{"compound": "orthorhombic Sr2Ag2TeSBr2", "space_group": "Imma", "method": "GGA-PBEsol", "harmonic mean of the directional hole effective masses [m_e]": 0.550}
{"compound": "sulphotsumoite (Bi3Te2S)", "method": "revM11", "remark": "doubtful", "calculated widest gap in the density of states around E_F [eV]": 2.762, "calculated energy separation between the highest filled and lowest empty states [eV]": 2.762}
{"compound": "tetragonal UNi2P2", "space_group": "I4/mmm", "system": "Cu incorporated on the Ni sublattice, 1 out of 10", "method": "GGA-PBEsol", "remark": "doubtful", "density of states N(E) averaged over approximately E_F ± 0.4 eV [states/eV per atom]": 1.300, "total spin moment m_s of the cell [μ_B]": 7.558, "largest local spin magnetic moment μ_spin [μ_B]": 1.288}
{"compound": "monoclinic ZrTiTe3(010) surface", "space_group": "P2_1/m", "system": "7.6 Å thick film", "method": "GGA-PBEsol", "work function [eV]": 4.63}
{"compound": "tetragonal GaPSe4", "space_group": "P-42c", "system": "Sb incorporated on the Se sublattice, 1 out of 32", "method": "r2SCAN+D3(BJ)-ATM", "energy of substitution [eV]": 1.49}
{"compound": "monoclinic Hf5TiC2N4", "space_group": "C2/m", "system": "Zr incorporated on the Hf sublattice (site 2 of 3), 10% Zr doping", "method": "GGA-PBEsol", "density of states N(E) averaged over approximately E_F ± 0.4 eV [states/eV per atom]": 0.278}
{"compound": "hexagonal Y2ScGa3O9", "space_group": "P6_3", "method": "MACE-MPA-0 (machine-learned potential)", "polycrystalline transverse sound velocity [km/s]": 3.819, "Debye characteristic temperature from elastic data [K]": 551.1}
{"compound": "Fe14CoSi", "space_group": "Cmmm", "method": "GGA-PBEsol", "density of states N(E) averaged over approximately E_F ± 0.4 eV [states/eV per atom]": 0.943, "spin polarization near the Fermi level [%]": 9.58, "largest local spin magnetic moment μ_spin [μ_B]": 2.307}
{"compound": "hexagonal Y2SnN", "space_group": "P6_3/mmc", "system": "O incorporated on the N sublattice, 1 out of 8", "method": "r2SCAN meta-GGA", "lattice parameter along the a axis [angstrom]": 3.544, "unit cell dimension c [angstrom]": 15.24, "average bond length at the dopant site (6 nearest neighbors) [angstrom]": 2.452, "volumetric strain based on volume per atom [%]": -0.335}
{"compound": "MgSnO3", "space_group": "R3c", "system": "(11-20) surface, 7.9 Å film", "method": "DFT-LDA", "conduction band minimum below the vacuum level [eV]": 5.69}
{"compound": "tetragonal CoPt3Ni4", "space_group": "P4/mmm", "system": "Fe incorporated on the Pt sublattice (site 1 of 2), 16.7% Fe doping", "method": "r2SCAN meta-GGA", "density of states N(E) averaged over approximately E_F ± 0.4 eV [states/eV per atom]": 0.981, "spin polarization near the Fermi level [%]": -60.66, "total spin moment m_s of the cell [μ_B]": 14.37, "largest local spin magnetic moment μ_spin [μ_B]": 3.253}
{"compound": "rhombohedral Ag2RhCl6", "space_group": "R-3", "system": "neutral O interstitial defect, cell size N_atoms = 36", "method": "r2SCAN+D3(BJ)", "density of states N(E) averaged over approximately E_F ± 0.4 eV [states/eV per atom]": 0.649}
{"compound": "monoclinic Sc3BiS6", "space_group": "P2_1/m", "method": "r2SCAN meta-GGA", "lattice parameter along the a axis [angstrom]": 10.76, "cell length b [angstrom]": 3.817, "unit cell dimension c [angstrom]": 10.89, "crystal density [g/cm^3]": 4.229, "mean NN distance [angstrom]": 2.607, "angle between the a and c axes of the conventional cell [degrees]": 109.6}
{"compound": "orthorhombic AuSbTe2", "space_group": "Cmmm", "system": "I incorporated on the Te sublattice, 1 out of 16", "method": "SG4", "remark": "doubtful: it includes the strain energy of another functional's geometry", "energy of substitution [eV]": 0.44}
{"compound": "monoclinic RuFeP4(110) surface", "space_group": "P2/m", "system": "7.3 Å thick film", "method": "GGA-PBEsol", "E_surf [J m-2]": 1.74}
{"compound": "hexagonal Ti3Ir3SiGe2", "space_group": "P-62m", "method": "AM05", "remark": "doubtful: it includes the strain energy of another functional's geometry", "formation energy per atom [eV atom⁻¹]": -0.86}
{"compound": "orthorhombic RbTl2F7(100) surface", "space_group": "Cmmm", "system": "10.3 Å thick film", "method": "HSE06 hybrid DFT", "calculated min. direct gap [eV]": 4.192}
{"compound": "NbTe2", "space_group": "P-6m2", "system": "sheet, 2 layers", "method": "rVV10", "cleavage energy E_cl [J m-2]": 0.55}
{"compound": "tetragonal Cd2ZnSeTe2(100) surface", "space_group": "I-4m2", "system": "11.0 Å thick film", "method": "rVV10", "calculated min. direct gap [eV]": 1.004}
{"compound": "Cs2IrCl4IBr", "space_group": "I4mm", "method": "r2SCAN meta-GGA", "magnetization M [μ_B/atom]": 0.11}
{"compound": "trigonal LaZrPd2Sb2", "space_group": "P-3m1", "method": "rev-vdW-DF2", "calculated E_gap [eV]": 0.00}
{"compound": "tetragonal MnNi2Al3", "space_group": "P4/mmm", "method": "MACE-MPA-0 (machine-learned potential)", "remark": "without LO-TO splitting", "highest phonon wavenumber at q = 0 (without LO–TO splitting) [1/cm]": 313}
{"compound": "Rb2RhF6", "space_group": "P-3m1", "system": "(11-20) surface, 8.8 Å film", "method": "r2SCAN meta-GGA", "valence band maximum below the vacuum level [eV]": 6.30}
{"compound": "Sn3PO4F3", "space_group": "P1", "system": "H substituting for O (1-fold site), 1 in 12", "method": "GGA-PBEsol", "energy of substitution [eV]": 5.04}